DFT results

GGA-PBE run on tetragonal Co2NiSi6 (space group I4/mmm, no. 139), +1.6% equibiaxial strain in (110) finished: out-of-plane strain normal to (110) = -1.807 %